Calculated properties

Compound & Space group & Functional & Volume [Å³ per atom] \\
\hline
trigonal LaHfO & P3, trigonal & r2SCAN & 19.3 \\